DFT results

Q: What does DFT (PBEsol) give for Ge2SnTeS3 [Cm, monoclinic]?
A: The mean nearest-neighbour (NN) distance of tellurium for a coordination number of 4 is 2.953 Å and the mean nearest-neighbour (NN) distance of sulfur for a coordination number of 4 is 2.622 Å.

Q: What does DFT (r2SCAN) give for Mg2Cd2Te3S [Pm]?
A: The mean nearest-neighbour (NN) distance of tellurium for a coordination number of 4 is 2.829 Å and the mean nearest-neighbour (NN) distance of sulfur for a coordination number of 4 is 2.543 Å.

Task: estimate the r²SCAN+D3(BJ) result for La4TeSe3Cl4 [Fmm2].
Answer: mean nearest-neighbour (NN) distance of tellurium for a coordination number of 4 3.151 Å

Task: estimate the DFT (r2SCAN) result for Sn2Sb2Te5 [Cm, monoclinic].
Answer: mean nearest-neighbour (NN) distance of tellurium for a coordination number of 4 3.084 Å

Q: What does DFT (r2SCAN) give for Be2TeO [Cmmm, orthorhombic]?
A: The mean nearest-neighbour (NN) distance of tellurium for a coordination number of 4 is 2.434 Å.

Q: What does DFT (r2SCAN) give for AgAlTeSe [Pm]?
A: The mean nearest-neighbour (NN) distance of tellurium for a coordination number of 4 is 2.702 Å and the mean nearest-neighbour (NN) distance of selenium for a coordination number of 4 is 2.570 Å.

Task: estimate the DFT (r2SCAN) result for Cd3Te2Se [Cmc21, orthorhombic].
Answer: mean nearest-neighbour (NN) distance of tellurium for a coordination number of 4 2.837 Å

Task: estimate the DFT (r2SCAN) result for Mg2HgZnTe3Se [Pm, monoclinic].
Answer: mean nearest-neighbour (NN) distance of tellurium for a coordination number of 4 2.765 Å and mean nearest-neighbour (NN) distance of selenium for a coordination number of 4 2.609 Å